r2SCAN50 gives Ti substituting for Cr in MnZnCr4S8 (I-4m2) (1 in 8) a theoretical gap between filled and empty levels of 4.824 eV, a net spin moment of the cell of 12 μB and a largest spin moment on one atom of 4.556 μB.